Calculated properties

- Ag$_2$HgO$_4$ (#88), Va$_\text{Ag}$[0] defect, supercell size: 28 atoms: DFT-r2SCAN average outward displacement of the defect's nearest neighbors 0.143 Å, max. displacement of host atoms 0.235 Å
- Cd$_5$InHg$_2$Zn$_4$S$_{12}$ (#8), dopants on nearby sites: r²SCAN+D3(BJ) (remark: doubtful: it includes the strain energy of another functional's geometry) pairwise interaction energy ΔE$_{int}$ (positive = repulsive) 0.172 eV
- Li$_2$MgSi (#216), Pb$_\text{Li}$ defect (next to 4 Li and 4 Si), sublattice concentration 1/32: DFT-HSE06 computed widest DOS gap near the Fermi level E$_F$ 0.294 eV, computed ε(lowest unoccupied) − ε(highest occupied) 0.000 eV
- Ag$_2$Al$_3$ (#164): DFT-r2SCAN volume per atom 17.7 Å3/atom
- half-Heusler ThRhSb(110) surface, 11.7 Å slab: HSEsol computed direct gap E$_g$,dir 0.545 eV
- KScSeTe(11$\bar{2}$0) surface (#160), 8.2 Å slab: HLE17 ionization potential (IP) 5.47 eV
- AgSbF$_4$ (#123): DFT-PBEsol computed band gap 1.69 eV
- SnSi$_6$CGe$_6$ (#8), P$_\text{Ge}$ defect (site 6 of 6), sublattice concentration 1/18: DFT-PBEsol substitutional energy -0.41 eV
- Fe$_2$Al(001) surface (#141), 11.2 Å slab: DFT-r2SCAN N(E) within ~0.2 eV of E$_F$ 0.513 states/eV per atom, degree of spin polarisation around E$_F$ -24.09 %, maximum atom-resolved spin moment 2.798 Bohr magnetons
- K$_2$SO$_3$ (potassium sulphite) (#164): HSE12 computed widest DOS gap near the Fermi level E$_F$ 6.809 eV, computed ε(lowest unoccupied) − ε(highest occupied) 6.809 eV
- PtNi$_2$B (#63): DFT-PBEsol K$_0$ 254 GPa
- ordered Si$_{0.5}$Ge$_{0.2}$Sn$_{0.3}$ (#44), Va$_\text{Ge}$[0] defect (next to 4 Si), supercell size: 30 atoms: DFT-r2SCAN average outward displacement of the defect's nearest neighbors -0.189 Å, max. displacement of host atoms 0.349 Å
- MgNi6As3P (P-6m2): DFT (LDA) (remark: doubtful: it includes the strain energy of another functional's geometry) E$_{form}$ -0.40 eV atom⁻¹
- D022 NbPd$_3$, Ge$_\text{Nb}$ defect, sublattice concentration 1/9: DFT-r2SCAN a 3.907 Å, c 7.976 Å, average nearest-neighbor distance at the 12-coordinate dopant site 2.788 Å, volume change per atom -0.290 %
- YCu$_3$Al$_2$ (#63), Cu$_\text{Al}$[0] defect, 24-atom supercell, elemental reference states: DFT-HSE06 (remark: doubtful: it includes the strain energy of another functional's geometry) E$_f$ 0.67 eV
- Sc2FeAg (P4/mmm): DFT-PBEsol computed band gap 0.00 eV
- ZrFe$_3$B$_2$ (#191), Ga$_\text{B}$ defect, sublattice concentration 1/12: PBEsol+DMFT largest screened d-shell local moment in the paramagnetic phase 0.602 Bohr magnetons, largest unscreened (instantaneous) d-shell local moment 1.818 Bohr magnetons
- Nb$_2$RhS$_6$, Va$_\text{Rh}$[0] defect in a sheet, supercell size: 45 atoms: rev-vdW-DF2 N(E) within ~0.4 eV of E$_F$ 0.447 states/eV per atom
- NaBaAgSnSe$_4$(100) surface (#82), 7.4 Å slab: mBEEF ionization potential (IP) 5.83 eV
- Sc$_2$S$_3$ (scandium sesquisulfide) (#15), P$_\text{S}$ defect (site 1 of 2), sublattice concentration 1/30: DFT-HSE06 a 6.504 Å, unit cell dimension b 10.96 Å, c 6.358 Å, average nearest-neighbor distance at the 4-coordinate dopant site 2.647 Å, volume change per atom 0.302 %
- Pb$_2$Cd$_5$Te$_7$ (#1), Va$_\text{Te}$[0] defect (site 7 of 7), 28-atom supercell, elemental reference states: TM (remark: doubtful: it includes the strain energy of another functional's geometry) E$_f$ 2.00 eV
- Fe$_7$PtNi$_6$ (#123), Mn$_\text{Fe}$ defect (site 1 of 4), 14.3% Mn-doped: PBEsol+DMFT largest screened d-shell local moment in the paramagnetic phase 2.833 Bohr magnetons, largest unscreened (instantaneous) d-shell local moment 3.186 Bohr magnetons
- Y$_2$Pd$_9$Te (#123): DFT-PBEsol N(E) within ~0.4 eV of E$_F$ 0.524 states/eV per atom
- BaCu$_2$Sb$_2$Se$_6$(010) surface (#2), 6.8 Å slab: DFT (LDA) (remark: doubtful: it includes the strain energy of another functional's geometry) surface energy γ 0.16 J m⁻²